First-principles data

r2SCAN+rVV10 predicts that BiSb2 (bismuth antimonide) (space group C2/m) has an electrons per atom (filled shells, Bi 6s) of 1.9, a band centre from the Fermi level (filled shells, Bi 6s) of -10.99 eV, an electrons per atom (filled shells, Bi 6p) of 3.1, a band centre from the Fermi level (filled shells, Bi 6p) of -2.76 eV, an electrons per atom (filled shells, Sb 5s) of 1.8 and a band centre from the Fermi level (filled shells, Sb 5s) of -9.33 eV.

r2SCAN+rVV10 predicts that Rb2Li2CeS4 (rubidium lithium cerium sulfide) (space group C2/m) has an electrons per atom (filled shells, Rb 4p) of 6.0, a band centre from the valence band top (filled shells, Rb 4p) of -10.03 eV, an electrons per atom (filled shells, Ce 5d) of 2.2, an electrons per atom (filled shells, Ce 4f) of 1.0, a band centre from the valence band top (filled shells, Ce 4f) of -0.60 eV and an electrons per atom (filled shells, S 3p) of 4.9.

DFT (r2SCAN) predicts that NbNi15Si4 (niobium nickel silicide) (space group P4/mmm) has an electrons per atom (filled shells, Nb 4d) of 4.4, a band centre from the Fermi level (filled shells, Nb 4d) of -3.98 eV, an electrons per atom (filled shells, Ni 3d) of 8.9, a band centre from the Fermi level (filled shells, Ni 3d) of -2.37 eV, an electrons per atom (filled shells, Si 3p) of 3.0 and a band centre from the Fermi level (filled shells, Si 3p) of -5.22 eV.

DFT (r2SCAN) predicts that Na3In3RuO8 (space group R-3m) has an electrons per atom (filled shells, O 2p) of 5.0 and a band centre from the valence band top (filled shells, O 2p) of -3.75 eV.